Formula	Symmetry	Functional	Formation energy per atom [eV atom⁻¹]
Co2Fe	I4/mmm	PBE	0.02
indium gallium sulfide (In₃GaS₆)	R3	PBE	-0.52